1. Mg2SbN3 (C2/c): r²SCAN average nearest-neighbor distance at the 5-coordinate Sb site 2.075 Å